{"compound": "h-BN", "space_group": "P63/mmc, #194", "system": "O–Si complex (O_N–Si_B), at the measured lattice, charge -2, atom: Si with 2 N at 1.79 to 1.86 Å and 2 B at 2.09 to 2.12 Å, part of the defect", "method": "PBEsol ΔSCF on r²SCAN geometries", "remark": "such values missed their lab check; the frozen core may make Si's shifts 10 to 20% too large", "core-level Si 2p binding-energy shift (relative to Si on B's site at charge +1) [eV]": -4.35}
{"compound": "amorphous In-Ga-O with In:Ga = 2:1", "system": "O atom (bonded to 1 In and 2 Ga; 2.34 Å from the defect) at interstitial H (charge +1; as a hydroxyl; nearest metals In at 2.5 Å, In at 2.7 Å, Ga at 2.7 Å, In at 2.7 Å and In at 2.9 Å)", "method": "DFT (r2SCAN)", "remark": "such values missed their lab check; a learned potential made the glass", "quadrupole coupling C_Q of ¹⁷O [MHz]": 2.93, "field-gradient asymmetry η": 0.66}
{"compound": "vapor-phase conversion of HfCl4 and Ga(CH3)3 into Hf(CH3)Cl3 and Ga(CH3)2Cl by exchange of ligands", "method": "collision-limit rate theory on ωB97M-V//ωB97X-D3(BJ)", "remark": "not checked against measurements; no saddle was found, and the real rate may be far lower", "log10 of an upper bound on the reaction probability per collision (100 °C, high-pressure limit)": -3.6, "log10 of an upper bound on the reaction probability per collision (200 °C, high-pressure limit)": -2.6, "log10 of an upper bound on the reaction probability per collision (300 °C, high-pressure limit)": -1.9, "log10 of an upper bound on the reaction probability per collision (400 °C, high-pressure limit)": -1.5}
{"compound": "vacancy of oxygen at the 180-degree domain wall on (100) in polar orthorhombic (Pca21) HfO2", "system": "no sign change of the tetragonal X_2⁻ mode, polar layers in register, net charge +1, defect at fractional position (0.25, 0.75, 0.25) of the nonpolar parent, O site with CN = 3, wall area 51 Å² per defect, wall migration by the shift-inside path (O stays in its cation tetrahedron)", "method": "r²SCAN+rVV10", "remark": "not checked against measurements; the wall slides freely from some places; the fixed cell favours places midway through a step; depends on the cell's width; uncorrected for its images' field, which can attract the wall", "barrier for the wall to step through the defect (easier direction) [eV]": 0.060, "barrier for the wall to step through the defect (harder direction) [eV]": 0.082, "highest overall climb for the wall to pass the defect (easier direction) [eV]": 0.562, "highest overall climb for the wall to pass the defect (harder direction) [eV]": 0.566}